First-principles data

CsK2TlCl4 (P2/m, #10) / r2SCAN meta-GGA / shortest bond length from K to its first coordination sphere 3.119 Å / maximum first-shell K–neighbour separation r_max 3.224 Å
K3AsP2 (C2/c, #15) / DFT (PBEsol) / shortest bond length from K to its first coordination sphere 3.234 Å / maximum first-shell K–neighbour separation r_max 3.636 Å
KC2N2I (C2/m, #12) / r2SCAN meta-GGA / shortest bond length from K to its first coordination sphere 2.846 Å / maximum first-shell K–neighbour separation r_max 2.908 Å
K2AuCuSe2 (C2/m, #12) / HSE06 hybrid DFT / shortest bond length from K to its first coordination sphere 3.322 Å / maximum first-shell K–neighbour separation r_max 3.651 Å